With rev-vdW-DF2, we obtain for S3 Zr1 (space group P21/m) (ε_[001] = -0.75%, uniaxial) a mean electron mass of 0.80 m_e.

Calculations on I1 O4 Sb2 Yb1 (space group P4/mmm) with r²SCAN yield a bulk modulus of 60 GPa.

Calculations on Ta2Ni7 (space group C2/m) with SevenNet-l3i5 (machine-learned potential) yield a lowest optical phonon at the zone centre (negative if imaginary) of -56.31 cm⁻¹.

With vdW-DF-cx, we obtain for La2TiZnTa2O2 (space group P-4m2) a volume of 20 Å³/atom.

Calculations on Cu2 Ga1 S4 Sc1 (space group I-4) with r²SCAN yield an energy of formation of -1.0 eV/atom.

Calculations on Hf1 S1 Te7 Zr3 (space group P3m1) (pressurized to 1.5 GPa) with rev-vdW-DF2 yield a volume of 28 Å³/atom.

With rMS-RPBEl, we obtain for Al3 Ir2 Mn1 (space group P4/mmm) (-3.6% (110) biaxial strain, out-of-plane dimension fixed) a density of states within about 0.2 eV of the Fermi level of 0.339 states/eV per atom, a spin polarisation near the Fermi level of -69.10 % and a largest spin moment on one atom of 1.530 μB.

Calculations on TeI4 (space group I41/amd) (+0.75% uniaxial strain along [001]) with rev-vdW-DF2 yield a volume of 42 Å³/atom.

Calculations on Hf2CrMoN2 (space group Amm2) with r²SCAN+SOC (remark: doubtful) yield a net moment of 0.4 μB/atom.

With GGA-PBEsol, we obtain for Ce1 Sb5 (space group C2/m) an energy of formation of -0.3 eV/atom.

With HISS, we obtain for N4 Ti3 V2 (space group C2/m) (pressurized to 4 GPa) a density of states within about 0.2 eV of the Fermi level of 0.154 states/eV per atom.

With GGA-PBEsol, we obtain for Ga1 Ni4 Sb1 Zr2 (space group P-3m1) (ε_[1-100] = +2%, uniaxial) a density of states within about 0.2 eV of the Fermi level of 0.560 states/eV per atom, an energy relative to the unstrained cell of 3.490 meV/atom and a uniaxial stress, positive in tension of 3.677 GPa.

With r²SCANh, we obtain for Pb2Si3O8 (space group C2/m) a calculated band gap of 4.4 eV.

With r²SCAN, we obtain for B4 Ga2 N3 P3 (space group P3m1) a density of 3.930 g/cm³, a mean distance to the nearest neighbour of 1.784 Å, a lattice constant a of 2.907 Å, a lattice constant c of 18.34 Å and a mean distance from the B site to its first shell of neighbours of 1.743 Å.

With BEEF-vdW, we obtain for VNi2Pb (space group P21/m) a calculated band gap of 0.0 eV.

Calculations on PdAs2O6 (space group P-31m) (+1% biaxial strain in the (10-10) plane, other dimensions held) with r²SCAN yield a density of states within about 0.2 eV of the Fermi level of 0.450 states/eV per atom, an energy relative to the unstrained cell of 1.939 meV/atom and a mean in-plane stress, positive in tension of 3.422 GPa.

With r²SCAN, we obtain for B4 In1 P5 (space group R3m) an energy of formation of -0.2 eV/atom.

Calculations on Ni5 Ru4 (space group I4/mmm) (keeping the Ru4Ir5 lattice) with r²SCAN+rVV10 yield a density of states within about 0.2 eV of the Fermi level of 1.210 states/eV per atom, a spin polarisation near the Fermi level of -4.73 % and a largest spin moment on one atom of 0.886 μB.

Calculations on C2 Si2 Ta3 Ti1 (space group P3m1) with r²SCAN+SOC yield a volume of 13 Å³/atom.

Calculations on Co5 Ge6 Ni1 Zr1 (space group Cmm2) ((010) plane strained biaxially by -2%) with r²SCAN yield a density of states within about 0.4 eV of the Fermi level of 0.568 states/eV per atom, a spin polarisation near the Fermi level of 2.56 %, a largest spin moment on one atom of 0.435 μB and a mean in-plane stress, positive in tension of -5.904 GPa.

With SevenNet-0 (machine-learned potential), we obtain for Ni1 Si2 (space group Fm-3m) a bulk modulus of 149 GPa.

With PET-MAD-S 1.6 (machine-learned potential), we obtain for Cu3 In2 Sb3 Sn1 (space group Cm) (ε_[010] = -3%, uniaxial) an energy relative to the unstrained cell of 1.474 meV/atom and a uniaxial stress, positive in tension of -0.905 GPa.

With HSE06, we obtain for Pd1 Ru3 Sc4 (space group I4/mmm) (remark: doubtful: it includes the strain energy of another functional's geometry) an energy relative to the P4/mmm order of -2.617 meV/atom.

Calculations on Al2 Co1 Pt1 (space group R3) with GGA-PBEsol yield a density of states within about 0.4 eV of the Fermi level of 0.670 states/eV per atom and an energy relative to the P21 order of -5.807 meV/atom.

Calculations on Be1 Ca1 O2 (space group I-42d) ((001) plane strained biaxially by +1%) with PET-OMat-S (machine-learned potential) yield an energy relative to the unstrained cell of 1.452 meV/atom and a mean in-plane stress, positive in tension of 2.413 GPa.

With r²SCAN, we obtain for YLiO2 (space group P63/mmc) an energy of formation of -3.1 eV/atom.

Calculations on C16H16N2S4 (space group P-1) (at 4 GPa) with r²SCAN+D3(BJ) yield a volume of 9 Å³/atom.

With GGA-PBEsol, we obtain for Co6 Ge1 Mn5 (space group Immm) (ε_[001] = -1%, uniaxial) a density of states within about 0.4 eV of the Fermi level of 0.653 states/eV per atom, a spin polarisation near the Fermi level of 76.42 %, a largest spin moment on one atom of 2.785 μB, an energy relative to the unstrained cell of 1.080 meV/atom and a uniaxial stress, positive in tension of -3.125 GPa.

Calculations on Ga1 O2 S1 Sb1 (space group P4mm) with GGA-PBEsol yield an energy of formation of -1.3 eV/atom.

Calculations on S4 Se4 Sn3 Zr1 (space group P2/m) with rev-vdW-DF2 (remark: doubtful: the gap is so narrow that the bands may be crossed or inverted) yield a calculated band gap of 0.0 eV.

With HSE06, we obtain for Al7 Cu6 Pt1 (space group P2/m) an energy of formation of -0.3 eV/atom.

With r²SCAN, we obtain for Ga1 Mg1 Zn2 (space group Pmma) (+2% [001] uniaxial strain, lateral dimensions fixed) a mean distance to the nearest neighbour of 2.749 Å, a shortest distance from Mg to its first shell of neighbours of 2.852 Å and a longest distance from Mg to its first shell of neighbours of 3.142 Å.